First-principles data

With optB88-vdW//rev-vdW-DF2, we obtain for HCOOH on CO-precovered Ir(111) (7.8 CO/nm²) (surface cell area 1.03 nm²) (remark: the same calculation in rev-vdW-DF2 missed its lab check on clean surfaces) a surface binding energy of the adsorbate, Eb (negative if bound) of -0.56 eV and an adsorption energy relative to that on the clean surface (positive = destabilized) of 0.20 eV.

With r2SCAN+rVV10//rev-vdW-DF2, we obtain for Al(CH3)3 adsorbed on Al-terminated Al3Ta(110) precovered with 7.2 Br per nm² (1.4 nm² cell) (remark: the same calculation in rev-vdW-DF2 missed its lab check on clean surfaces; the surface itself rearranges; the layer rearranges into a lower form than its reference; the layer has a lower arrangement that the search missed; may include a further rebuilding of the surface) a surface binding energy of the adsorbate, Eb (negative if bound) of -0.67 eV.

With RPBE//rev-vdW-DF2, we obtain for Zr(N(CH3)2)4 adsorbed on Al-terminated D023-ZrAl3(110) (remark: the same calculation in rev-vdW-DF2 missed its lab check) a surface binding energy of the adsorbate, Eb (negative if bound) of -0.17 eV and a reaction energy to form it from solid zirconium and gaseous CH₄, NH₃ and H₂ of 7.45 eV.

Calculations on Rh(acac)(CO)₂ adsorbed on Rh(111) precovered with 15.9 Zn per nm² (1.57 nm² cell, acac: acetylacetonate) with optB88-vdW//rev-vdW-DF2 (remark: the same calculation in rev-vdW-DF2 missed its lab check on clean surfaces) yield a surface binding energy of the adsorbate, Eb (negative if bound) of -1.07 eV.

Calculations on AlCl adsorbed on Al/Co-terminated CoAl(110) precovered with 5.5 P per nm² (0.91 nm² cell) with rev-vdW-DF2 (remark: this method missed its lab check on clean surfaces) yield a surface binding energy of the adsorbate, Eb (negative if bound) of -2.84 eV and an adsorption energy relative to that on the clean surface (positive = destabilized) of 0.16 eV.

With r2SCAN+rVV10, we obtain for Cl₂ adsorption on GaN(0001) covered by OH on 0.75 and H₂O on 0.25 of the top Ga atoms (not dissociated, surface concentration 0.95E14 cm-2) (remark: not checked against measurements; the slab has an unscreened polarization field; the surface is metastable, as it has a lower form) an adsorption energy, negative when adsorption is favourable of -0.43 eV.

Calculations on IrCl(CO)₃(ads) on (Al,Ir)-terminated IrAl(110) (Ir precoverage = 15.6 atoms/nm²) (surface cell area 1.02 nm²) with optB88-vdW//rev-vdW-DF2 (remark: the same calculation in rev-vdW-DF2 missed its lab check on clean surfaces; it may split as it lands) yield a surface binding energy of the adsorbate, Eb (negative if bound) of -3.97 eV.

With HSE06-D3//r2SCAN+rVV10, we obtain for acetylacetone (enol) adsorbed on bare anatase TiO2(001) (not dissociated, surface concentration 0.78E14 cm-2) (remark: the real surface's reconstruction is left out; the surface is metastable, as it has a lower form; at best metastable, as a reacted form is lower in r2SCAN+rVV10; a bond of the surface opens) an adsorption energy, negative when adsorption is favourable of -2.55 eV.

Calculations on Ti(NMe2)4 adsorbed on bare GaAs(110) (not dissociated, surface concentration 0.74E14 cm-2) with HSE06-D3//r2SCAN+rVV10 (remark: the same calculation in r2SCAN+rVV10 missed its lab check) yield an adsorption energy, negative when adsorption is favourable of -1.76 eV.

Calculations on Ti(NMe2)4 adsorbed on bare rutile SnO2(110) (not dissociated, surface concentration 0.78E14 cm-2) with ωB97M-V//r2SCAN+rVV10 (remark: not checked against measurements; depends on the slab's thickness; at best metastable, as a reacted form is lower in r2SCAN+rVV10) yield an adsorption energy, negative when adsorption is favourable of -2.81 eV.

Calculations on SiH4 adsorbed on Si-terminated CoSi2(111) precovered with 2.7 Me-amd per nm² (1.49 nm² cell, Me-amd: N,N'-dimethylacetamidinate) with r2SCAN+rVV10//rev-vdW-DF2 (remark: the same calculation in rev-vdW-DF2 missed its lab check on clean surfaces; the layer rearranges into a lower form than its reference; the layer has a lower arrangement that the search missed) yield a surface binding energy of the adsorbate, Eb (negative if bound) of -0.43 eV.

With r2SCAN+rVV10, we obtain for enol-Hacac/Cu(110) (clean surface) (not dissociated, surface concentration 0.93E14 cm-2) (remark: this method missed its lab check) an adsorption energy, negative when adsorption is favourable of -1.26 eV.

Calculations on RuCp2 adsorbed on zinc-blende ZnS(110), with one H2S for each top Zn, a third of them split into SH and H (coverage 0.82 per nm², intact) with HSE06-D3//r2SCAN+rVV10 (remark: not checked against measurements; the surface is metastable, as it has a lower form) yield an adsorption energy, negative when adsorption is favourable of -0.79 eV.

Calculations on C2H5OH* on an otherwise adsorbate-free Nb(110) facet (not dissociated, surface concentration 0.81E14 cm-2) with rev-vdW-DF2 (remark: the same calculation in r2SCAN+rVV10 missed its lab check; at best metastable, as a reacted form is lower in r2SCAN+rVV10) yield an adsorption energy, negative when adsorption is favourable of -0.98 eV.

Calculations on SiMe3(NHSiMe3) adsorbed on amorphous HfO2 with 6.7 F per nm² (not dissociated, surface concentration 0.84E14 cm-2) with RPBE-D3//r2SCAN+rVV10 (remark: not checked against measurements; one small patch, and a learned potential made the glass; the surface is metastable, as it has a lower form) yield an adsorption energy, negative when adsorption is favourable of -1.32 eV.

With r2SCAN+rVV10//rev-vdW-DF2, we obtain for Ru(PF₃)₅ adsorbed on O-precovered Ru(0001) with 5.0 O atoms per nm² (surface cell area 1.59 nm²) (remark: the same calculation in rev-vdW-DF2 missed its lab check on clean surfaces) a surface binding energy of the adsorbate, Eb (negative if bound) of -0.97 eV and an adsorption energy relative to that on the clean surface (positive = destabilized) of -0.19 eV.

With r2SCAN+rVV10//rev-vdW-DF2, we obtain for Si₂H₆ on CO-precovered (9.6 nm⁻²) Si-terminated tetragonal WSi₂(112) (surface cell area 1.24 nm²) (remark: the same calculation in rev-vdW-DF2 missed its lab check on clean surfaces; the surface itself rearranges; the layer rearranges into a lower form than its reference; an adsorbed state may be short-lived; the layer has a lower arrangement that the search missed; the search may have missed a lower arrangement of the layer; may include a further rebuilding of the surface; the layer is metastable) a surface binding energy of the adsorbate, Eb (negative if bound) of -0.43 eV and an adsorption energy relative to that on the clean surface (positive = destabilized) of -0.05 eV.

Calculations on ZrCl₄ on the α-Al₂O₃(11̄02) facet, hydroxylated with 4.1 terminal and 4.1 bridging OH per nm² (not dissociated, surface concentration 0.82E14 cm-2) with rev-vdW-DF2//r2SCAN+rVV10 (remark: not checked against measurements; a bond of the surface opens) yield an adsorption energy, negative when adsorption is favourable of -2.85 eV.

With RPBE//rev-vdW-DF2, we obtain for HI on CH₂CHCH₂-precovered Mo(110) (2.7 CH₂CHCH₂/nm²) (surface cell area 1.12 nm²) (remark: the same calculation in rev-vdW-DF2 missed its lab check on clean surfaces) a surface binding energy of the adsorbate, Eb (negative if bound) of -0.06 eV.

Calculations on Al(CH3)3 adsorbed on Al-terminated θ-CuAl2(001) precovered with 1.1 iPr-amd per nm² (1.83 nm² cell, iPr-amd: N,N'-diisopropylacetamidinate) with rev-vdW-DF2 (remark: this method missed its lab check on clean surfaces) yield a surface binding energy of the adsorbate, Eb (negative if bound) of -0.99 eV.

With RPBE//rev-vdW-DF2, we obtain for Al(N(CH3)2)2(Me-amd) adsorbed on Al-terminated NiAl(100) (Me-amd: N,N'-dimethylacetamidinate) (remark: the same calculation in rev-vdW-DF2 missed its lab check) a surface binding energy of the adsorbate, Eb (negative if bound) of -1.56 eV and a reaction energy to form it from solid aluminum and gaseous CH₄, NH₃ and H₂ of 7.16 eV.

Calculations on HiPr-amd adsorbed on Al-terminated Ni2Al3(10-11) (HiPr-amd: N,N'-diisopropylacetamidine) with optB88-vdW//rev-vdW-DF2 (remark: the same calculation in rev-vdW-DF2 missed its lab check) yield a surface binding energy of the adsorbate, Eb (negative if bound) of -2.42 eV and a formation energy (gas-phase references: CH₄, NH₃, H₂) of 4.21 eV.

With RPBE-D3//r2SCAN+rVV10, we obtain for AsH₃ adsorbed on the fluorinated wurtzite ZnO(101̄0) surface with a surface F density of 11.9 nm⁻² (not dissociated, surface concentration 0.75E14 cm-2) (remark: not checked against measurements; the surface is metastable, as it has a lower form) an adsorption energy, negative when adsorption is favourable of -0.39 eV.

With r2SCAN+rVV10, we obtain for O₃ adsorbate on a hydroxylated monoclinic ZrO₂(001) surface with a bridging OH coverage of 7.5 per nm² (not dissociated, surface concentration 0.93E14 cm-2) (remark: not checked against measurements) an adsorption energy, negative when adsorption is favourable of -0.64 eV.